Simulation summary

WC predicts that MoFe<sub>2</sub>B<sub>4</sub> (Immm, #71) has a total magnetic moment per atom of 0.2 Bohr magnetons per atom.